First-principles data

ZrPdIn2(001) surface (Cmcm, No. 63), 3.5 Å thin film by HISS -> work function Φ 3.99 eV
MgGa3 (Pm-3m) by WC -> average DOS within approximately ±0.2 eV of the Fermi level 0.352 states/eV per atom, mean Fermi velocity ⟨vF⟩ 12.47 10⁵ m/s
SrCoZnP (P4/nmm), (101) surface, 3.5 Å film by PBEsol (remark: doubtful) -> average DOS within approximately ±0.2 eV of the Fermi level 0.962 states/eV per atom
BaOs4Sb12 skutterudite, neutral Sb vacancy defect, relative to the pure elements, supercell of 34 atoms by r2SCAN -> energy of formation 2.64 eV
LaTi2Ga4 (I4/mmm, No. 139) by PBEsol -> compression modulus 95 GPa
BaNiCu2 (R3m), neutral Cu vacancy (site 2 of 2), 32-atom cell by r2SCAN -> average DOS within approximately ±0.4 eV of the Fermi level 0.575 states/eV per atom
CoAg2Al2(11-20) surface (R3m, No. 160), 7.0 Å thin film by PBEsol -> work function Φ 4.33 eV
Ga8P3As4Sb (Pm, No. 6), neutral Ga vacancy defect (site 3 of 8), 32 atoms per supercell by HSE06 -> computed largest spacing between adjacent energy levels near the Fermi level 0.859 eV, computed electronic gap between occupied and empty levels 0.000 eV